Relaxed structures from a DFT study of Ga on Si's site next to interstitial H in SiO2 (P3221)

They can include metastable forms and reference structures, such as a clean host or a free molecule. Learned potentials proposed many of the starting structures, and made any amorphous part.

A periodic cell (GaHO96Si47, charge +1, net moment 1 μB), relaxed in HSE06:
145
Lattice="-12.4556 4.3147 0 -2.4911 -12.9442 0 7.4733 4.3147 10.9336" pbc="T T T"
Si -1.216 -2.002 0.037
O -4.773 -10.423 0.677
O -7.231 -6.132 0.717
O -2.278 -6.132 0.661
O -9.731 -1.797 0.719
O -4.755 -1.807 0.695
O -7.28 2.476 0.732
O -12.061 -5.991 0.779
O 0.165 -1.588 0.8
H 0.119 0.498 1.032
O -9.811 1.809 1.042
O -9.689 -6.913 1.087
O -4.744 -6.823 1.145
O -12.225 -2.52 1.098
O -7.238 -2.514 1.114
O -2.276 -2.495 1.144
O -4.763 1.818 1.108
O -2.387 -11.476 1.158
Si -6.17 -6.588 1.85
Si -1.203 -6.572 1.78
Si -3.722 -2.287 1.835
Si -8.652 -2.244 1.828
Si -6.186 2.044 1.83
Si -11.186 2.086 1.818
Si -3.835 -10.926 1.865
Si -11 -6.637 1.935
O -11.625 -7.968 2.53
O -6.645 -7.965 2.54
O -1.625 -7.956 2.5
O -4.203 -3.664 2.515
O -9.128 -3.618 2.535
O 0.745 -3.599 2.465
O -6.624 0.673 2.545
O -1.873 0.697 2.565
O -3.46 -9.758 2.869
O -1.088 -5.415 2.902
O -6.061 3.215 2.932
O -10.947 -5.448 2.99
O -6.082 -5.434 2.971
O -3.634 -1.167 2.999
O -8.52 -1.095 2.952
O 1.463 -1.11 2.965
Si -2.566 -8.631 3.615
Si -0.141 -4.322 3.611
Si -7.595 -8.653 3.651
Si -10.02 -4.288 3.685
Si -5.123 -4.335 3.66
Si -2.729 -0.056 3.72
Si -7.567 -0.006 3.663
Si -10.064 4.297 3.685
O -8.535 -7.534 4.336
O -3.535 -7.543 4.281
O 1.455 1.114 4.33
O -10.997 -3.225 4.371
O -6.037 -3.227 4.387
O -1.049 -3.225 4.362
O -8.493 1.116 4.36
O -3.652 1.022 4.468
O -1.663 -9.331 4.748
O 0.834 -5.02 4.691
O -1.675 -0.708 4.745
O -9.098 -5.009 4.78
O -4.179 -5.041 4.76
O -6.637 -0.699 4.778
O -9.117 3.635 4.79
O -4.184 3.578 4.766
Si -3.678 -6.414 5.43
Si -8.64 -6.392 5.476
Si 1.313 -6.351 5.459
Si -6.157 -2.059 5.495
Si -1.155 -2.054 5.465
Si -3.713 2.24 5.531
Si -8.627 2.262 5.486
Si 1.308 2.254 5.469
O -2.259 -6.147 6.139
O 0.279 -1.767 6.142
O -7.211 -6.15 6.165
O -9.725 -1.762 6.172
O -4.724 -1.803 6.191
O -2.254 2.492 6.165
O 2.732 2.509 6.169
O -7.208 2.558 6.182
O -4.736 -6.949 6.522
O 0.239 -6.81 6.568
O -7.234 -2.483 6.619
O -2.204 -2.487 6.604
O 2.756 -2.512 6.595
O 0.233 1.774 6.566
O -7.231 6.103 6.581
O -4.741 1.853 6.707
Si -6.136 -6.651 7.257
Si -1.192 -6.577 7.268
Si -3.642 -2.276 7.289
Si -8.666 -2.214 7.305
Si 1.325 -2.24 7.282
Si -1.185 2.036 7.286
Si 3.802 2.052 7.289
Si -6.195 2.105 7.351
O -4.074 -3.688 7.93
O -1.663 -7.939 7.986
O 3.304 -7.897 8.009
O 0.817 -3.615 7.951
O -6.715 0.741 8.024
O -1.674 0.669 7.991
O 3.317 0.698 8.01
O -4.177 4.955 7.972
O -5.936 -5.511 8.373
O -1.069 -5.407 8.374
O 3.896 -5.379 8.435
O 1.447 -1.097 8.417
O -1.035 3.192 8.399
O 3.939 3.219 8.392
O -3.541 -1.149 8.451
O -6.107 3.261 8.477
Si -5.023 -4.37 9.037
Si 2.354 -8.605 9.099
Si -0.119 -4.307 9.062
Si 4.735 -4.187 9.13
Si -2.603 -0.014 9.116
Si 2.351 0.037 9.123
Si -5.095 4.327 9.137
Si -0.114 4.314 9.098
O -6.009 -3.28 9.668
O 3.749 -3.043 9.698
O 1.393 -7.515 9.793
O -1.047 -3.192 9.766
O -3.539 1.087 9.822
O 1.386 1.156 9.766
O -1.074 5.413 9.783
O -5.949 5.476 9.88
O -4.109 -4.995 10.212
O 0.802 -4.99 10.199
O -4.144 3.619 10.225
O 0.809 3.658 10.247
O -1.677 -0.693 10.258
O 3.244 -0.583 10.319
O 5.764 3.668 10.252
O -6.898 -0.408 10.406
Ga -6.242 -1.97 10.795
Si 1.259 -6.359 10.901
Si -1.148 -2.063 10.899
Si 3.737 -1.992 10.927
Si -3.67 2.255 10.929
Si 1.288 2.277 10.922
Si -1.205 6.557 10.908

A periodic cell (GaHO96Si47), relaxed in HSE06:
145
Lattice="-12.4556 4.3147 0 -2.4911 -12.9442 0 7.4733 4.3147 10.9336" pbc="T T T"
Si -8.63 -6.39 0.016
Si -1.204 -2.019 0.026
O -2.259 -6.13 0.646
O -4.777 -10.423 0.693
O -7.172 -6.134 0.655
O -9.717 -1.815 0.711
O -4.756 -1.804 0.698
O -7.279 2.503 0.716
O -12.031 -5.989 0.763
O -12.28 2.693 0.789
H 0.128 0.523 0.95
O -9.796 1.803 1.044
O -2.366 -11.465 1.13
O -12.212 -2.501 1.113
O -7.232 -2.523 1.122
O -2.275 -2.502 1.129
O -4.774 1.817 1.104
O -9.606 -6.865 1.205
O -4.712 -6.837 1.156
Si -3.789 -10.933 1.841
Si -6.157 -6.587 1.823
Si -1.196 -6.564 1.78
Si -8.653 -2.265 1.834
Si -3.714 -2.284 1.83
Si -11.17 2.09 1.821
Si -6.196 2.063 1.822
Si -11.055 -6.575 1.865
O -11.605 -7.956 2.511
O -6.648 -7.953 2.526
O -1.63 -7.926 2.518
O -4.188 -3.657 2.522
O -9.125 -3.628 2.548
O 0.77 -3.597 2.478
O -6.648 0.692 2.532
O -1.845 0.697 2.559
O -3.439 -9.766 2.861
O -6.072 -5.428 2.944
O -1.094 -5.389 2.887
O -8.523 -1.098 2.943
O -6.057 3.221 2.934
O -3.619 -1.156 2.984
O 1.474 -1.102 2.958
O -10.907 -5.505 3.069
Si -7.596 -8.634 3.642
Si -2.557 -8.639 3.614
Si -0.134 -4.317 3.609
Si -10.034 4.322 3.647
Si -10.018 -4.329 3.695
Si -5.118 -4.342 3.653
Si -7.576 -0.005 3.652
Si -2.713 -0.043 3.705
O -3.54 -7.567 4.295
O 1.463 1.104 4.335
O -8.519 -7.523 4.351
O -10.989 -3.24 4.373
O -6.029 -3.235 4.383
O -1.039 -3.216 4.356
O -3.643 1.035 4.446
O -8.502 1.104 4.367
O 0.822 -5.034 4.691
O -4.175 3.587 4.75
O -1.655 -9.333 4.752
O -4.181 -5.061 4.751
O -9.05 -4.966 4.819
O -6.629 -0.704 4.751
O -1.689 -0.706 4.753
O -9.116 3.631 4.773
Si -3.677 -6.429 5.433
Si -8.629 -6.373 5.479
Si 1.313 -6.368 5.45
Si -6.161 -2.06 5.484
Si -1.171 -2.055 5.468
Si -3.717 2.246 5.516
Si 1.31 2.245 5.464
Si -8.646 2.263 5.479
O -2.256 -6.154 6.137
O -7.198 -6.159 6.175
O -9.73 -1.763 6.163
O -4.732 -1.799 6.184
O 0.25 -1.76 6.163
O -7.235 2.549 6.194
O -2.268 2.488 6.175
O 2.722 2.502 6.191
O -4.727 -6.957 6.534
O 0.24 -6.815 6.569
O -7.244 -2.478 6.601
O -2.229 -2.516 6.588
O 2.726 -2.514 6.579
O 0.222 1.774 6.557
O -7.226 6.116 6.581
O -4.76 1.849 6.674
Si -6.13 -6.664 7.268
Si -1.188 -6.576 7.27
Si -3.66 -2.286 7.289
Si -8.67 -2.212 7.298
Si 1.309 -2.233 7.289
Si -1.189 2.035 7.29
Si -6.205 2.086 7.346
Si 3.808 2.053 7.293
O -4.113 -3.688 7.929
O -1.655 -7.937 7.994
O 3.298 -7.896 8
O 0.795 -3.593 7.978
O -6.708 0.719 8.018
O -1.669 0.673 8.008
O 3.341 0.697 8.027
O -4.171 4.931 7.965
O -5.944 -5.538 8.39
O -1.07 -5.404 8.372
O 3.872 -5.365 8.409
O -3.533 -1.147 8.431
O 1.454 -1.081 8.409
O -1.034 3.202 8.394
O 3.94 3.221 8.398
O -6.1 3.238 8.475
Si -5.082 -4.346 9.048
Si 2.365 -8.607 9.1
Si -0.137 -4.302 9.086
Si -2.597 -0.032 9.129
Si 2.363 0.036 9.129
Si -7.707 0.098 9.136
Si -5.088 4.305 9.132
Si -0.117 4.322 9.102
O -6.097 -3.272 9.629
O 3.768 -3.051 9.69
O 1.405 -7.527 9.81
O -1.077 -3.22 9.814
O -3.538 1.075 9.823
O 1.4 1.16 9.768
O -1.067 5.433 9.779
O -5.948 5.454 9.871
O -4.148 -4.978 10.214
O 0.804 -5.001 10.197
O -4.132 3.604 10.219
O 5.78 3.65 10.239
O -1.663 -0.712 10.254
O 3.245 -0.597 10.324
O 0.797 3.655 10.254
O -6.905 -0.458 10.392
Ga -6.058 -1.949 10.815
Si 1.265 -6.362 10.911
Si 3.754 -2.008 10.922
Si -3.662 2.239 10.931
Si 1.286 2.276 10.928
Si -1.211 6.585 10.901

A periodic cell (GaHO96Si47, charge -2), relaxed in HSE06:
145
Lattice="-12.4556 4.3147 0 -2.4911 -12.9442 0 7.4733 4.3147 10.9336" pbc="T T T"
Si -6.187 -10.668 0.014
Si -1.184 -2.058 0.013
Si -8.78 -6.428 0.145
O -11.759 -6.267 0.28
O -4.801 -10.363 0.744
O -7.238 -6.185 0.652
O -2.278 -6.096 0.699
O -9.724 -1.843 0.705
O -4.728 -1.768 0.706
O -12.232 2.522 0.732
O -7.254 2.55 0.682
O -2.36 -11.382 1.056
O -4.748 -6.834 1.127
O -12.225 -2.509 1.105
O -2.262 -2.521 1.127
O -7.21 -2.448 1.118
O -9.731 1.797 1.078
O -4.786 1.783 1.101
O -9.678 -6.778 1.394
Si -3.675 -10.94 1.775
Si -6.197 -6.59 1.797
Si -1.197 -6.574 1.8
Si -3.688 -2.271 1.835
Si -8.64 -2.237 1.83
Si -11.134 2.064 1.819
Si -6.199 2.087 1.806
Si -11.373 -6.508 1.864
H -12.826 -6.184 2.272
O -1.653 -7.922 2.531
O -4.191 -3.642 2.514
O -11.597 0.672 2.497
O -6.695 0.733 2.523
O -1.831 0.707 2.511
O -11.485 -8.043 2.584
O -6.636 -7.942 2.556
O -9.02 -3.588 2.587
O -3.494 -9.791 2.914
O -6.083 -5.411 2.9
O -1.043 -5.403 2.912
O -8.553 -1.047 2.917
O -6.033 3.216 2.939
O -10.906 -5.368 3.008
O -3.58 -1.159 2.997
O 1.466 -1.132 2.958
Si -2.566 -8.69 3.608
Si -5.126 -4.348 3.63
Si -0.087 -4.315 3.615
Si -7.592 0.014 3.648
Si -10.029 4.304 3.634
Si -7.588 -8.634 3.654
Si -9.976 -4.305 3.679
Si -2.656 -0.014 3.665
O -3.52 -7.589 4.31
O -1.006 -3.186 4.305
O -8.514 -7.555 4.399
O -6.038 -3.252 4.373
O -10.872 -3.163 4.404
O -3.606 1.035 4.435
O 1.445 1.036 4.386
O -8.518 1.073 4.424
O -4.192 -5.085 4.72
O -6.616 -0.718 4.701
O -1.653 -0.682 4.74
O -1.65 -9.351 4.761
O -9.029 -4.972 4.815
O 0.829 -4.995 4.753
O -9.195 3.582 4.829
O -4.153 3.586 4.754
Si -3.673 -6.441 5.421
Si -1.163 -2.046 5.437
Si -8.622 -6.371 5.482
Si 1.346 -6.331 5.495
Si -6.17 -2.067 5.463
Si -8.691 2.24 5.526
Si -3.7 2.236 5.505
Si 1.312 2.22 5.455
O -2.259 -6.125 6.13
O -7.184 -6.164 6.17
O -4.747 -1.821 6.167
O 0.241 -1.776 6.178
O -7.271 2.55 6.22
O -2.277 2.474 6.22
O 2.724 2.49 6.189
O -9.746 -1.683 6.278
O -4.719 -6.965 6.53
O -2.245 -2.544 6.515
O 0.235 -6.808 6.568
O 2.698 -2.567 6.638
O -7.272 -2.466 6.561
O -4.78 1.828 6.625
O 0.23 1.789 6.583
O -7.212 6.146 6.605
Si -6.118 -6.659 7.269
Si -1.192 -6.548 7.264
Si -3.655 -2.301 7.263
Si 1.281 -2.224 7.329
Si -1.178 2.036 7.322
Si -6.208 2.06 7.328
Si 3.813 2.08 7.297
Si -8.649 -2.2 7.353
O -4.078 -3.704 7.915
O -1.663 -7.914 7.976
O 3.31 -7.906 8
O -6.705 0.689 7.979
O -4.164 4.934 7.971
O 0.717 -3.519 8.091
O -1.627 0.687 8.072
O 3.373 0.725 8.052
O -3.492 -1.117 8.337
O -5.928 -5.529 8.371
O -1.086 -5.385 8.372
O 1.456 -1.023 8.389
O -1.028 3.225 8.41
O 3.918 3.263 8.388
O 3.942 -5.401 8.498
O -6.071 3.202 8.463
Si -5.111 -4.291 9.036
Si 2.384 -8.606 9.115
Si -2.592 -0.061 9.149
Si 2.382 0.057 9.135
Si -5.086 4.289 9.125
Si -0.109 4.354 9.1
Si -0.213 -4.283 9.169
Si -7.608 0.072 9.188
O -6.144 -3.196 9.482
O 3.842 -3.068 9.713
O 1.448 -7.517 9.838
O -3.544 1.066 9.809
O 1.435 1.187 9.787
O -5.999 5.404 9.843
O -1.05 5.463 9.784
O -1.203 -3.287 9.937
O -4.207 -4.966 10.212
O 0.762 -5.015 10.225
O -4.128 3.593 10.216
O 5.784 3.591 10.213
O 0.836 3.692 10.233
O -1.676 -0.748 10.267
O 3.254 -0.612 10.313
O -6.725 -0.414 10.393
Ga -6.06 -2.037 10.908
Si 3.762 -2.019 10.93
Si -3.672 2.216 10.924
Si 1.318 2.322 10.927
Si -1.207 6.631 10.901

A periodic cell (GaHO96Si47, charge +1, net moment 1 μB), relaxed in DD-r2SCAN (41.7% exact exchange):
145
Lattice="-12.2604 4.2471 0 -2.4521 -12.7414 0 7.3562 4.2471 10.7833" pbc="T T T"
Si -1.183 -1.948 0.03
O -4.651 -10.262 0.638
O -2.2 -6.02 0.623
O -7.066 -6.027 0.666
O -11.842 -5.893 0.738
O -9.528 -1.772 0.67
O -4.637 -1.762 0.651
O -7.117 2.466 0.672
O -12.049 2.685 0.755
H 0.173 0.472 1.032
O -9.494 -6.797 1.109
O -11.989 -2.477 1.119
O -7.074 -2.474 1.139
O -9.602 1.783 1.075
O -4.644 1.796 1.131
O -2.304 -11.308 1.158
O -4.624 -6.72 1.164
O -2.199 -2.455 1.156
Si -3.758 -10.781 1.836
Si -6.06 -6.502 1.821
Si -1.172 -6.485 1.757
Si -3.652 -2.266 1.806
Si -8.502 -2.233 1.805
Si -10.995 2.033 1.798
Si -6.082 2.002 1.799
Si -10.802 -6.55 1.937
O -1.614 -7.873 2.427
O -4.156 -3.639 2.443
O 0.715 -3.579 2.401
O -11.47 -7.872 2.466
O -6.567 -7.874 2.469
O -9.002 -3.604 2.468
O -6.56 0.633 2.46
O -1.848 0.635 2.489
O -3.424 -9.648 2.874
O -1.094 -5.366 2.903
O -8.414 -1.117 2.95
O -5.997 3.133 2.93
O -10.801 -5.388 2.996
O -6.007 -5.382 2.962
O -3.599 -1.182 2.99
O 1.411 -1.124 2.963
Si -7.511 -8.505 3.6
Si -2.545 -8.493 3.565
Si -5.066 -4.262 3.608
Si -9.887 -4.215 3.643
Si -0.168 -4.246 3.566
Si -7.478 0 3.609
Si -9.937 4.236 3.64
Si -2.712 -0.047 3.666
O -8.442 -7.361 4.228
O -3.498 -7.379 4.18
O 1.402 1.139 4.24
O -10.844 -3.12 4.276
O -5.965 -3.132 4.289
O -1.065 -3.121 4.258
O -8.389 1.14 4.265
O -3.619 1.07 4.347
O -1.653 -9.135 4.723
O -4.132 -4.919 4.73
O 0.789 -4.886 4.678
O -6.545 -0.637 4.739
O -1.686 -0.646 4.732
O -4.154 3.582 4.746
O -8.973 -4.873 4.768
O -8.998 3.624 4.762
Si -8.491 -6.262 5.399
Si -3.601 -6.288 5.352
Si 1.305 -6.218 5.391
Si -6.046 -1.995 5.415
Si -1.132 -1.993 5.392
Si -3.649 2.237 5.449
Si 1.299 2.248 5.4
Si -8.483 2.252 5.412
O -7.044 -6.066 6.032
O -2.17 -6.043 6.015
O 0.314 -1.733 6.023
O -2.183 2.46 6.042
O -4.604 -1.767 6.071
O -9.527 -1.715 6.059
O -7.053 2.523 6.062
O 2.737 2.471 6.052
O -4.605 -6.846 6.465
O 0.286 -6.703 6.522
O 2.753 -2.468 6.542
O 0.27 1.756 6.517
O -7.067 6.006 6.53
O -2.125 -2.456 6.553
O -7.078 -2.434 6.557
O -4.627 1.813 6.639
Si -6.021 -6.581 7.149
Si -1.159 -6.493 7.17
Si -3.575 -2.268 7.191
Si -8.516 -2.194 7.207
Si 1.311 -2.22 7.184
Si -6.086 2.049 7.246
Si -1.163 1.991 7.186
Si 3.759 1.997 7.192
O -1.66 -7.855 7.838
O -4.036 -3.678 7.779
O 0.78 -3.591 7.809
O -1.675 0.624 7.844
O -4.13 4.824 7.816
O 3.229 -7.809 7.858
O 3.246 0.645 7.867
O -6.636 0.69 7.874
O -5.87 -5.48 8.292
O -1.078 -5.359 8.299
O 1.389 -1.108 8.335
O -1.058 3.115 8.321
O 3.855 3.129 8.318
O 3.811 -5.332 8.365
O -3.508 -1.177 8.375
O -6.03 3.167 8.393
Si -4.989 -4.302 8.901
Si -0.145 -4.236 8.941
Si 2.294 -8.467 8.974
Si 4.639 -4.119 9.005
Si -2.59 -0.014 8.99
Si 2.288 0.038 8.998
Si -5.037 4.258 9.006
Si -0.145 4.254 8.973
O -5.965 -3.187 9.457
O 3.676 -2.961 9.545
O 1.347 -7.357 9.625
O -1.059 -3.103 9.603
O 1.347 1.18 9.601
O -1.08 5.386 9.608
O -3.514 1.106 9.651
O -5.878 5.432 9.695
O -4.097 -4.861 10.114
O 0.772 -4.867 10.096
O -4.095 3.607 10.12
O 0.764 3.643 10.141
O 5.659 3.657 10.144
O -1.673 -0.64 10.151
O 3.17 -0.54 10.206
O -6.794 -0.366 10.279
Ga -6.162 -1.933 10.621
Si 1.253 -6.234 10.754
Si -1.118 -2.005 10.753
Si 3.693 -1.938 10.781
Si -3.598 2.242 10.778
Si 1.28 2.27 10.774
Si -1.176 6.494 10.756

A periodic cell (GaHO96Si47), relaxed in DD-r2SCAN (41.7% exact exchange):
145
Lattice="-12.2604 4.2471 0 -2.4521 -12.7414 0 7.3562 4.2471 10.7833" pbc="T T T"
Si -8.486 -6.264 0.021
Si -1.173 -1.963 0.024
O -7.021 -6.033 0.617
O -2.186 -6.018 0.609
O -4.656 -10.259 0.653
O -11.795 -5.895 0.718
O -9.52 -1.781 0.664
O -4.638 -1.762 0.657
O -7.114 2.482 0.662
O -12.038 2.651 0.743
H 0.19 0.509 0.946
O -2.279 -11.287 1.138
O -11.981 -2.453 1.134
O -7.073 -2.48 1.146
O -2.196 -2.463 1.148
O -9.588 1.778 1.078
O -4.653 1.79 1.131
O -9.412 -6.757 1.226
O -4.599 -6.731 1.171
Si -3.711 -10.784 1.814
Si -10.871 -6.489 1.842
Si -6.051 -6.503 1.8
Si -1.169 -6.477 1.757
Si -8.507 -2.25 1.81
Si -3.643 -2.264 1.805
Si -10.98 2.038 1.803
Si -6.089 2.016 1.795
O -11.447 -7.865 2.443
O -1.627 -7.84 2.448
O 0.738 -3.576 2.414
O -6.566 -7.866 2.46
O -9.006 -3.612 2.475
O -4.145 -3.634 2.451
O -6.579 0.647 2.453
O -1.822 0.638 2.482
O -3.411 -9.652 2.871
O -6 -5.379 2.939
O -1.103 -5.34 2.889
O -8.419 -1.12 2.943
O -5.99 3.135 2.934
O -3.583 -1.173 2.979
O 1.423 -1.116 2.958
O -10.768 -5.45 3.061
Si -7.507 -8.493 3.596
Si -2.544 -8.498 3.57
Si -9.892 -4.257 3.643
Si -5.063 -4.268 3.603
Si -0.162 -4.242 3.564
Si -7.488 0.001 3.601
Si -9.903 4.261 3.601
Si -2.692 -0.036 3.651
O -3.51 -7.403 4.206
O 1.415 1.134 4.242
O -8.417 -7.359 4.256
O -10.845 -3.142 4.273
O -5.962 -3.139 4.286
O -1.056 -3.115 4.256
O -8.401 1.131 4.269
O -3.608 1.076 4.331
O -1.65 -9.137 4.73
O -4.134 -4.934 4.724
O 0.78 -4.904 4.675
O -6.545 -0.642 4.72
O -1.692 -0.645 4.736
O -8.995 3.624 4.748
O -4.138 3.584 4.732
O -8.939 -4.844 4.788
Si -3.604 -6.297 5.362
Si -8.482 -6.245 5.404
Si 1.304 -6.24 5.379
Si -6.052 -1.998 5.407
Si -1.145 -1.995 5.396
Si -3.649 2.237 5.438
Si 1.303 2.24 5.395
Si -8.5 2.255 5.405
O -7.035 -6.056 6.045
O -2.169 -6.046 6.016
O -9.531 -1.728 6.044
O 0.29 -1.729 6.043
O -4.612 -1.764 6.063
O -7.073 2.511 6.07
O -2.191 2.451 6.055
O 2.728 2.47 6.074
O -4.601 -6.834 6.49
O 0.286 -6.709 6.523
O -2.149 -2.478 6.539
O 2.729 -2.469 6.529
O -7.085 -2.433 6.546
O 0.265 1.751 6.509
O -7.062 6.023 6.535
O -4.642 1.805 6.612
Si -6.022 -6.572 7.167
Si -1.156 -6.491 7.173
Si -3.592 -2.27 7.191
Si -8.522 -2.194 7.201
Si 1.299 -2.215 7.192
Si -6.094 2.03 7.242
Si -1.162 1.984 7.193
Si 3.764 2.002 7.199
O -1.654 -7.852 7.847
O -4.075 -3.669 7.785
O 0.761 -3.573 7.837
O -4.128 4.821 7.817
O 3.226 -7.81 7.855
O -1.666 0.625 7.867
O 3.266 0.647 7.882
O -6.632 0.671 7.873
O -5.891 -5.478 8.313
O -1.077 -5.356 8.3
O 3.78 -5.316 8.334
O 1.396 -1.094 8.33
O -1.052 3.12 8.318
O 3.856 3.132 8.328
O -3.505 -1.166 8.353
O -6.022 3.151 8.386
Si -5.038 -4.271 8.923
Si 2.304 -8.467 8.979
Si -0.161 -4.23 8.966
Si 4.646 -4.149 9.013
Si -2.585 -0.03 9.008
Si 2.299 0.038 9.005
Si -5.033 4.244 9.002
Si -0.144 4.258 8.978
O -6.027 -3.171 9.461
O 3.688 -2.97 9.537
O 1.357 -7.364 9.64
O -1.088 -3.126 9.648
O 1.358 1.182 9.607
O -1.075 5.392 9.611
O -3.512 1.1 9.654
O -5.885 5.412 9.691
O -4.12 -4.857 10.109
O 0.77 -4.875 10.101
O -4.086 3.597 10.113
O 0.761 3.64 10.147
O 5.67 3.642 10.14
O -1.659 -0.656 10.154
O 3.174 -0.552 10.211
O -6.808 -0.41 10.272
Ga -5.955 -1.887 10.668
Si 1.258 -6.236 10.765
Si 3.705 -1.953 10.775
Si -3.595 2.232 10.781
Si 1.278 2.268 10.781
Si -1.18 6.512 10.752

A periodic cell (GaHO96Si47, charge -2), relaxed in DD-r2SCAN (41.7% exact exchange):
145
Lattice="-12.2604 4.2471 0 -2.4521 -12.7414 0 7.3562 4.2471 10.7833" pbc="T T T"
Si -6.079 -10.478 0.01
Si -1.155 -2.005 0.011
Si -8.638 -6.312 0.129
O -11.541 -6.13 0.27
O -7.097 -6.1 0.605
O -2.203 -5.988 0.65
O -7.092 2.522 0.633
O -4.675 -10.209 0.69
O -9.533 -1.814 0.656
O -4.608 -1.739 0.657
O -11.992 2.472 0.681
O -2.276 -11.232 1.06
O -4.638 -6.734 1.131
O -11.997 -2.489 1.123
O -2.183 -2.489 1.146
O -7.052 -2.417 1.121
O -9.526 1.762 1.096
O -4.665 1.763 1.125
O -9.498 -6.692 1.382
Si -3.605 -10.812 1.742
Si -6.095 -6.522 1.762
Si -1.175 -6.497 1.769
Si -11.175 -6.416 1.838
Si -3.62 -2.264 1.806
Si -8.491 -2.235 1.792
Si -10.943 1.998 1.791
Si -6.093 2.035 1.78
H -12.616 -6.042 2.225
O -4.148 -3.635 2.434
O -11.43 0.607 2.421
O -1.827 0.631 2.421
O -6.615 0.674 2.434
O -11.359 -7.955 2.484
O -6.557 -7.877 2.473
O -1.678 -7.834 2.454
O -8.9 -3.594 2.492
O -3.46 -9.704 2.91
O -6.016 -5.379 2.888
O -1.051 -5.363 2.904
O -8.435 -1.092 2.913
O -5.976 3.122 2.944
O -3.557 -1.189 2.989
O 1.419 -1.172 2.958
O -10.703 -5.378 3.054
Si -2.561 -8.569 3.558
Si -7.501 -8.5 3.602
Si -5.071 -4.294 3.571
Si -0.108 -4.256 3.56
Si -9.816 -4.247 3.637
Si -7.494 0.005 3.587
Si -2.647 -0.022 3.605
Si -9.9 4.226 3.576
O -3.508 -7.462 4.232
O -1.01 -3.102 4.199
O -8.398 -7.382 4.294
O -5.968 -3.171 4.264
O -10.714 -3.082 4.29
O 1.394 1.04 4.294
O -8.411 1.09 4.308
O -3.574 1.063 4.32
O -1.636 -9.174 4.717
O -4.145 -4.982 4.682
O 0.796 -4.884 4.721
O -6.525 -0.667 4.667
O -1.659 -0.638 4.707
O -4.118 3.572 4.73
O -8.866 -4.827 4.799
O -9.047 3.57 4.779
Si -3.597 -6.328 5.349
Si -8.453 -6.239 5.407
Si 1.348 -6.219 5.41
Si -6.053 -2.02 5.377
Si -1.129 -1.998 5.353
Si -8.532 2.224 5.433
Si -3.627 2.221 5.422
Si 1.312 2.201 5.376
O -6.999 -6.077 6.043
O -2.16 -6.035 5.988
O -4.614 -1.805 6.029
O 0.287 -1.747 6.044
O -9.532 -1.662 6.144
O -2.188 2.437 6.083
O 2.739 2.449 6.058
O -7.098 2.493 6.084
O -4.574 -6.842 6.507
O 0.291 -6.717 6.508
O -2.153 -2.52 6.46
O -7.1 -2.437 6.504
O 0.282 1.766 6.532
O -7.037 6.06 6.549
O 2.706 -2.521 6.566
O -4.647 1.784 6.571
Si -5.998 -6.572 7.183
Si -1.15 -6.476 7.151
Si -3.578 -2.296 7.154
Si -8.489 -2.19 7.249
Si 1.278 -2.21 7.214
Si -6.088 1.999 7.222
Si -1.144 1.986 7.216
Si 3.778 2.024 7.19
O -1.656 -7.837 7.818
O -4.035 -3.693 7.768
O -6.611 0.637 7.842
O -4.106 4.821 7.838
O 3.242 -7.819 7.858
O 0.693 -3.509 7.927
O -1.623 0.638 7.916
O 3.311 0.666 7.892
O -3.46 -1.142 8.247
O -5.881 -5.464 8.302
O -1.085 -5.349 8.281
O 1.407 -1.043 8.299
O -1.042 3.141 8.326
O 3.836 3.169 8.307
O 3.861 -5.351 8.409
O -5.995 3.118 8.364
Si -5.057 -4.218 8.911
Si 2.321 -8.47 8.989
Si -0.231 -4.218 9.03
Si -2.578 -0.061 9.016
Si 2.325 0.055 8.996
Si -5.034 4.224 8.998
Si -0.131 4.287 8.967
Si -7.508 0.067 9.061
O -6.046 -3.089 9.324
O 3.765 -2.994 9.548
O -3.515 1.084 9.633
O 1.401 1.209 9.605
O -1.05 5.42 9.609
O 1.392 -7.361 9.661
O -1.213 -3.196 9.745
O -5.938 5.36 9.662
O 0.729 -4.892 10.119
O -4.167 -4.849 10.103
O -4.099 3.571 10.118
O 5.67 3.58 10.116
O 0.805 3.674 10.116
O -1.664 -0.691 10.154
O 3.184 -0.571 10.191
O -6.638 -0.377 10.277
Si -1.173 6.552 10.748
Ga -5.947 -1.976 10.767
Si 3.713 -1.97 10.772
Si -3.61 2.196 10.772
Si 1.314 2.307 10.765
